DFT results

We ran HSE on rhombohedral GaAuBi₂ (R3m, rhombohedral) (P = 3 GPa) and found that its mean density of states in a window of roughly ±0.2 eV centred on EF is 0.397 states/eV per atom and its average Fermi velocity is 7.203 10⁵ m/s.

We ran PET-OMat-S (machine-learned potential) on rhombohedral CsNa₂LaBr₆ (R3, rhombohedral) and found that its C44 is 5.06 GPa, its Poisson's ratio νH in the Hill approximation is 0.317, its speed of sound (longitudinal, polycrystalline) is 2.249 km/s, its shear sound speed (polycrystalline) is 1.163 km/s and its θD from the mean sound velocity is 115.2 K.